First-principles data

r2SCAN predicts that interstitial Si in Ti3RhN (Cmcm) (remark: sensitive to the k-mesh) has a single-atom silicon binding energy in the host of -2.04 eV.
r2SCAN gives NaBaNb2O6 (No. 123) an average volume per atom of 13.1 A^3/atom.
r2SCAN+rVV10 predicts that SrSn3Se4 (R-3m) has a density of 5.63 g/cm^3, a formation energy with respect to competing phases of 66 meV per atom and a cohesive energy of the solid of 3.78 eV per atom.
r2SCAN+rVV10 gives ordered MgTe0.25Se0.75 (No. 160) (remark: another defect is cheaper) a minimum site-exchange energy of two unlike atoms of 6.64 eV.
r2SCAN+rVV10 gives YbIn2 (P63/mmc) a density of 8.70 g/cm^3, a formation energy with respect to competing phases of -40 meV per atom, a cohesive energy of the solid of 3.10 eV per atom and a total density of states (TDOS) at EF of 0.34 per eV per atom.
r2SCAN predicts that GdIrGe (No. 62) has a ΔHf of -0.95 eV per atom.
HSE06 predicts that Bi3SbS6 (No. 11) has a theoretical bandgap of 1.51 eV.
HSE06+TS (on r2SCAN+D4's structures) gives Hf3Te2 (No. 139) (scheme: MBD-FI, parts: layers) an exfoliation energy per unit area (HSE06+TS-vdW) of 52.2 meV Å⁻².
r2SCAN+rVV10 gives La3AlO6 (Cmc21) a modulus of elasticity in shear of 50 GPa and a Young's modulus of 132 GPa.
r2SCAN+D4 predicts that Bi8Se3 (No. 166) has a density of 8.81 g/cm^3, a formation energy with respect to competing phases of 8 meV per atom and a total density of states (TDOS) at EF of 0.06 per eV per atom.
r2SCAN predicts that Ni2Cu (No. 139) has a max. atomic moment of 0.72 μ_B, a spontaneous magnetization of 0.00 T, an abs(P(EF)) of 0.00 % and a lowest energy among non-FM spin configurations, referenced to FM of -6 meV per magnetic atom.
RPBE predicts that AgRhTe4 (No. 14) (slab: large) (remark: +1.07 eV on another face) has an adsorption energy of OH calculated with the RPBE functional of 0.81 eV.